First-principles data

compound, space group, system, method, remark, result
C3Sc4, I-43d, -, r2SCAN meta-GGA, -, mean electron effective mass 0.19 m_e
Mn2VZn, P4/mmm, "(110)-oriented surface, 4.1 Å thick film", DFT-LDA, doubtful, density of states within about 0.2 eV of the Fermi level 1.110 states/eV per atom; spin polarisation near the Fermi level -43.72 %; largest spin moment on one atom 2.178 μB